Task: estimate the rev-vdW-DF2//r2SCAN+rVV10 result for initially bare α-Al2O3(1-102), after replacing 0.8 O per nm² by 2 F each (1.22 nm² cell).
Answer: shift of the vacuum level from the unmodified surface, relative to the potential deep in the slab 0.53 eV

Task: estimate the r2SCAN+rVV10 result for NH2/NH3-terminated GaN(0001) (3:1, one ligand on every top Ga) after NH2-to-Br exchange at 1.0 sites/nm² (cell area 1.05 nm²) (remark: the polar slab has an unscreened field).
Answer: shift of the vacuum level from the unmodified surface, relative to the potential deep in the slab 0.35 eV

Q: What does rev-vdW-DF2//r2SCAN+rVV10 give for the clean p(2×2)-reconstructed Ge(100) surface with asymmetric (buckled) dimers after uptake of 6.3 N atoms/nm² (cell area 1.28 nm²) (remark: a rebuilt layer, which a real surface needn't reach; r2SCAN+rVV10 missed its lab check on level shifts)?
A: The shift of the vacuum level from the unmodified surface, relative to the potential deep in the slab is 0.11 eV.